Computed values

DFT (r2SCAN) predicts that a (11-20)-oriented SrGa2Si2 surface (P-3m1) (6.3-Å-thick slab) has a work function Φ of 3.75 eV. DFT-PBEsol gives a (11-20)-oriented RuPt2Au surface (R-3m) (6.9-Å-thick slab) a work function Φ of 5.09 eV. r2SCAN+SOC predicts that the (10-10) facet of Hf2Si (dihafnium silicide) (P-62m) (6.3-Å-thick slab) has a work function Φ of 3.98 eV. DFT-PBEsol predicts that a (101)-oriented Pu2Pd2In surface (P4/mbm) (5.2-Å-thick slab) (remark: not the ground state) has a work function Φ of 3.54 eV. HISS gives a (110)-oriented Ti4Nb3 surface (I4/mmm) (11.5-Å-thick slab) a work function Φ of 4.62 eV. DFT-PBEsol predicts that the (11-20) surface of WCoNi2Si5 (P3m1) (5.6 Å film) has a work function Φ of 4.78 eV. DFT (r2SCAN) gives a (10-10)-oriented Ti6In2N surface (P-3m1) (15.3-Å-thick slab) a work function Φ of 4.22 eV. rev-vdW-DF2 gives a (11-20)-oriented Au2Sb surface (P63/mmc) (4.2-Å-thick slab) a work function Φ of 4.89 eV. r2SCAN+rVV10 predicts that a two-dimensional crystal of Zr3VS8 (R-3m) (N = 2 layers) has a work function Φ of 6.35 eV. DFT-PBEsol gives a (11-20)-oriented W2RuNi2Si4 surface (P3m1) (3.9-Å-thick slab) a work function Φ of 4.72 eV. r2SCAN+D3(BJ)-ATM predicts that the (001) surface of HfTaGe (I4/mmm) (14.6 Å film) has a work function Φ of 3.17 eV. hybrid DFT (HSE06) gives a (10-10)-oriented ZrV2 surface (P63/mmc) (4.5-Å-thick slab) a work function Φ of 3.46 eV. r2SCAN+rVV10 gives the (11-20) surface of TaRuGe (P-6m2) (8.5 Å film) a work function Φ of 4.55 eV. DFT-PBEsol predicts that the (110) surface of Y5RuIr4 (P4/mmm) (7.2 Å film) has a work function Φ of 3.92 eV. HSEsol gives a (001)-oriented Ti5C4O surface (Immm) (22.8-Å-thick slab) (remark: doubtful) a work function Φ of 3.54 eV. GAM predicts that a (001)-oriented Co4Ni surface (Immm) (12.2-Å-thick slab) has a work function Φ of 4.08 eV.